CoSi (cobalt silicide) in P213, B20 structure, in shear on (001) along [110], other stresses relaxed by r²SCAN (remark: this method missed its lab check) -> ratio of ideal shear strength to shear modulus 0.173
HfO2 (hafnium oxide) in Pca21, polar orthorhombic structure, axes b < c < a, in shear on (001) along [100], other stresses relaxed by r²SCAN (remark: this method missed its lab check; the functionals may not fail in the same way) -> ratio of ideal shear strength to shear modulus 0.060